Task: estimate the r2SCAN+rVV10 result for TlScTe2 (R-3m) (at 300 K).
Answer: median free path (heat carriers) 16 nm, median speed (heat carriers) 1.7 km/s and median lifetime (heat carriers) 9.4 ps

Q: What does r2SCAN+rVV10 give for Mg2ZnTe3 (Cc) (at 300 K)?
A: The median free path (heat carriers) is 240 nm, the median speed (heat carriers) is 2.0 km/s and the median lifetime (heat carriers) is 120 ps.

Q: What does r2SCAN+U give for Mn4SiO7 (P63) (at 600 K)?
A: The median free path (heat carriers) is 9.4 nm, the median speed (heat carriers) is 3.2 km/s and the median lifetime (heat carriers) is 2.3 ps.

Task: estimate the r2SCAN+U result for KV(SO4)2 (R-3) (at 600 K).
Answer: median free path (heat carriers) 1.8 nm, median speed (heat carriers) 2.8 km/s and median lifetime (heat carriers) 0.75 ps

Q: What does r2SCAN meta-GGA give for sperrylite (PtAs2) (at 600 K)?
A: The median free path (heat carriers) is 85 nm, the median speed (heat carriers) is 2.7 km/s and the median lifetime (heat carriers) is 27 ps.

Q: What does r2SCAN meta-GGA give for SrBi3CuS6 (Pmc21) (at 300 K)?
A: The median free path (heat carriers) is 21 nm, the median speed (heat carriers) is 1.6 km/s and the median lifetime (heat carriers) is 12 ps.

Task: estimate the r2SCAN meta-GGA result for YAlTiO5 (Pbam) (at 600 K).
Answer: median free path (heat carriers) 13 nm, median speed (heat carriers) 3.9 km/s and median lifetime (heat carriers) 3.1 ps

Task: estimate the r2SCAN meta-GGA result for EuIr2P2 (P3221) (at 300 K).
Answer: median free path (heat carriers) 54 nm, median speed (heat carriers) 2.1 km/s and median lifetime (heat carriers) 27 ps